Simulation summary

With dielectric-dependent PBE0, we obtain for amorphous Ta0.9Y0.1O2.4 on GaN (remark: a learned potential made the glass) a calculated E<sub>g</sub> of the dielectric of 5.567 eV.